tetragonal Sc₂GaAlN₄ [P4/mmm, tetragonal], (110) facet, t_film = 6.5 Å by MACE-MPA-0 (machine-learned potential) -> surface energy 0.9 J/m²
orthorhombic TiTaGe₂Si₂ [F222, orthorhombic], (110) facet, t_film = 4.2 Å by SevenNet-l3i5 (machine-learned potential) -> surface energy 1.1 J/m²
wurtzite BN, (10-10) facet, t_film = 11.0 Å by PET-MAD-S 1.6 (machine-learned potential) -> surface energy 2.2 J/m²
trigonal Ti₃AlN₄ [P3m1, trigonal], (11-20) facet, t_film = 6.4 Å by r²SCAN -> surface energy 1.7 J/m²